Calculated properties

compound  space group  case  method  remark  activation energy for diffusion with a frozen-in vacancy concentration [eV]
cubic NiSi₂  Fm3̄m  vacancy-assisted Cr migration, replacing nickel, with a nickel-site vacancy as its partner  optB86b-vdW on r²SCAN geometries  the same calculation in r2SCAN missed its lab check  3.37
NbB2  P6/mmm  Ge migration by the vacancy mechanism, on Nb's site, paired with a vacancy of Nb  r²SCAN  this method missed its lab check; the ideal crystal is unstable in this method; an upper bound  3.99